Computed values

Crystal	System	Functional	Remark	Stable charge state at the a-InGaZn4O7 VBM [e]	Stable defect charge for the Fermi level at the bottom of the conduction band of amorphous InGaZn4O7 [e]
tin on the zinc site with added hydrogen near the interface of a-Al2O3 on a-InGaZn4O7	z = 0.3 Å into amorphous InGaZn4O7, with z = 0 at interface 1	DFT-HSE06	one site in one model; shallow levels aren't counted; its depth differs with its charge	3	1